Q: What does GGA-PBEsol give for La2CoGa8 in P4/mmm (+2% uniaxial strain parallel to [100])?
A: The V/N is 19.4 A^3/atom.